DFT results

r²SCAN+SOC predicts that the (0001) surface of AgCu2 (P3112) (13.0 Å film) (remark: doubtful: it includes the strain energy of another functional's geometry) has an E_surf of 1.2 J m⁻².

WC predicts that Lu at the Sr position in Ruddlesden-Popper Sr2TiO4 (site fraction 1/10) (remark: doubtful) has a total spin moment per cell of 0.111 μ_B and a maximum spin magnetic moment on a single atom of 0.020 μ_B.